First-principles data

HSE06 gives monoclinic CdCu₂SiS₂Te₂ in C2, monoclinic a computed band gap of 1.7 eV. PBEsol gives triclinic Ga₂CdZn₃P₂N₈ in P1, triclinic a volume of 11 Å³ per atom. HSE06 predicts that TlHCl2 in R-3m has a computed smallest direct gap of 5.060 eV. r²SCAN predicts that monoclinic Cu₄Tl₂KRbTe₄ in C2/m, monoclinic (remark: doubtful) has an electron effective mass of 0.40 electron masses. LDA predicts that tetragonal GaAuSe₂ in P4₂/m, tetragonal (remark: doubtful: it relaxed to a cell whose proportions differ from the given one's by over 8%) has a hole mass (harmonic mean over directions) of 0.518 m_e. M05-2X predicts that wurtzite ZnS in P63mc (-1.5% uniaxial strain along [1-100]) has a computed smallest direct gap of 5.764 eV. When unstrained ZnS (2H, P63mc) is measured, the band gap is 3.91 eV (2 K, gap at Gamma). rVV10 gives In2Se5S in P1 (+2% uniaxial strain along [001]) a computed band gap of 0.3 eV. PBEsol predicts that tetragonal AlCuTe₂ in I4̄2d, tetragonal has a formation energy of -0.3 eV per atom.